First-principles data

Within PBE+rVV10L, Hf₂TaS₃Se₃ (P3m1) (-2.4% isotropic strain within the (0001) plane) is found to have a density of electronic states g(E) within roughly 0.2 eV on either side of the Fermi level of 0.298 states/eV per atom.